Computed values

| Formula | Symmetry | Case | observed | Method | Remark | Calculated energy band gap [eV] |
|---|---|---|---|---|---|---|
| TiRh | P4/mmm | +3% uniaxial strain along [001], other dimensions held | unstrained TiRh (phase not stated): band gap = 0 eV (a metal, no gap) | TM | - | 0.0 |
| Sr$_{9}$Cd$_{4}$Bi$_{9}$ | Pbam | +2% biaxial strain in the (010) plane | - | HSE06 | - | 0.0 |
| TaRuCoCu | Pmmm | - | - | HSE06 | - | 0.0 |
| SnPtS3Te | P3m1 | +0.8% uniaxial strain along [11-20] | - | HSE06 | - | 0.0 |
| La$_{3}$NbO$_{7}$ | Cmcm | +2.4% shear strain between [001] and [100] | unstrained La3NbO7 (phase not stated): band gap = 3.9 eV (powder) | GGA-PBEsol | doubtful: the differences between the cells may be largely numerical noise or rounding | 2.9 |
| NaAgCdSeS | P3m1 | - | - | HSE06 | - | 0.7 |
| C$_{11}$H$_{24}$Cl$_{6}$Ga$_{2}$Te$_{2}$ | P$\bar{1}$ | - | - | rVV10 | - | 3.5 |
| ordered GeSe$_{0.75}$Te$_{0.25}$ | Pm | +1.6% uniaxial strain along [010] | - | evGW@r2SCAN | - | 1.0 |
| YbBr$_{2}$ (ytterbium dibromide) | Pnnm | - | - | HSE06 | 4f levels left out | 5.8 |
| CeZnPb | P6$_{3}$/mmc | - | - | HSE06 | - | 0.0 |
| Sc$_{4}$Al$_{3}$N$_{7}$ | R3m | - | - | GGA-PBEsol | - | 0.3 |
| Br (elemental bromine) | I4/m | - | - | GLLB-SC | - | 3.1 |
| BaCaMnO$_{4}$ | I4mm | +0.5% uniaxial strain along [001] | - | HSE06 | - | 2.2 |
| BaCaPH | P6$_{3}$mc | - | - | HLE17 | - | 2.5 |
| As4SeO7 | P-1 | on the lattice of P4SeO7 | - | HSE06+D3(BJ) | - | 2.9 |
| 1T-HfS2 | P-3m1 | - | band gap = 1.96 eV | HSE06+D3 | - | 2.0 |